Simulation summary

| Formula | Space group | Case | Functional | Result | lab value |
|---|---|---|---|---|---|
| GaIr9Si3Zn5 | Amm2 | H_i | r2SCAN | interstitial hydrogen binding energy -0.81 eV; ΔV on adding one H atom 5.2 Å3; ΔM_tot of the cell on adding one H atom 0.00 Bohr magnetons | - |
| Cu3Ta5 | I4/mcm | - | r2SCAN | mean atomic volume 15.8 Å^3/atom | - |
| AsCs8Mo3O16 | P-1 | - | r2SCAN+U | shear modulus G 8 GPa; E-modulus 22 GPa | - |
| AlMgScSe4 | Pnma | - | r2SCAN | magnetization M 0.00 μB per atom | - |
| bismuth copper oxysulfide | P4/nmm | - | HSE06 | computed Eg 1.48 eV | band gap = 1.07 eV (approximate) |
| Ho7Pt3 | P63mc | - | r2SCAN | heat of formation -0.94 eV atom⁻¹ | - |
| Ti2SnO6 | P-31m | - | r2SCAN | mean atomic volume 10.8 Å^3/atom | - |
| Hg3CdO4 | C2 | - | HSE06 | computed direct gap Eg^dir 2.19 eV; bandgap calculated with spin–orbit coupling (SOC) 2.23 eV | - |